Calculated properties

At the r²SCAN with spin–orbit coupling level, BaTeO4 in P21/c shows a spin splitting ΔEVB of 0.00 meV, a k-linear spin-splitting coefficient of the valence band of 0.00 eV Å, a spin splitting of the conduction band of 0.00 meV and a spin-splitting strength α in the conduction band of 0.00 eV Å.